DFT results

Crystal	Case	Method	Remark	Result
bare Ru(0001) slab	C atom (in C4H9S; bonded to 2 H and 2 C; one of 2 alike) of reacted BuSH (split into C4H9S (on Ru) and H (on Ru)), at a coverage of 0.99/nm²	PBEsol ΔSCF on r2SCAN+rVV10 geometries	not checked against measurements; other products may be lower	core-level C 1s binding-energy shift (relative to C bonded to 2 H and 2 C in gaseous BuSH, 1.52 and 1.53 Å from its heavy neighbours, after adding the adsorbate-free surface's work function) -1.14 eV
amorphous SiO2 with 4.1 Si-CH3 groups/nm²	C atom (bonded to 3 H and O; C-O 1.42 Å; one of 2 alike) of intact adsorbed Hf(OMe)4, at a coverage of 0.69/nm²	r2SCAN ΔSCF on r2SCAN+rVV10 geometries	not checked against measurements; one small patch, and a learned potential made the glass	C 1s BE shift referenced to C with 3 H and one O as bonded neighbours in Hf(OMe)4 vapour -1.22 eV; initial-state part of the C 1s shift (relative to C bonded to 3 H and O in gaseous Hf(OMe)4) 0.02 eV; final-state (screening) part of the C 1s shift (relative to C bonded to 3 H and O in gaseous Hf(OMe)4) -1.24 eV
bare Mo(110) slab	C atom (bonded to 3 H and In, and to Mo of the surface) of intact adsorbed InMe3, at a coverage of 0.89/nm²	RPBE ΔSCF on r2SCAN+rVV10 geometries	not checked against measurements; partly dissociated, with a bond stretched by over 18%; at best metastable, as a reacted form is lower	ΔBE(C 1s) vs. C bonded to 3 H and In in InMe3(g) (adsorbate-free surface work function added) -1.68 eV
nitrided SiO2 on the polar faces of 4H-SiC	C atom (bonded to 2 O at 1.37 to 1.39 Å and 2 Si at 1.90 to 1.92 Å; bonded to the added O; 0.5 Å into the 4H-SiC from the interface at the C face (000-1) of 4H-SiC) at interstitial O (charge 0; 0.5 Å into the 4H-SiC from the interface at the C face (000-1) of 4H-SiC) in a stack	PBEsol ΔSCF on HSE06 geometries	atoms' shifts narrowly missed their lab check; one small model of the interface; a lower structure may be missing	C 1s CLS vs. the mean BE inside defect-free 4H-SiC 3.67 eV; carbon 1s chemical shift excluding final-state screening, referred to the average photoemission line inside the defect-free SiC (4H polytype) 3.01 eV; core-hole screening component of the carbon 1s XPS shift from the mean peak position inside the 4H-SiC without the defect 0.66 eV